r²SCAN gives Pd₈SnTe₂ (space group Cm) a resistivity–mean free path product along the worst axis of 37.2 ×10⁻¹⁶ Ω m². r²SCAN gives Ca4MgAg3 (space group P4/mmm) a resistivity–mean free path product along the worst axis of 10.8 ×10⁻¹⁶ Ω m².